Computed values

The (100) face of Ga<sub>4</sub>Ni<sub>4</sub>Ca<sub>3</sub> (I-43m) (top layer 2 Ni, then 2 Ga) was studied in DFT-r2SCAN, where its work function φ equals 4.35 eV.

Within DFT-r2SCAN, a self-trapped hole in Zn2Si2As3P (C2) (remark: no self-trapped carrier was found) is found to have a polaron stabilization energy of 0.00 eV.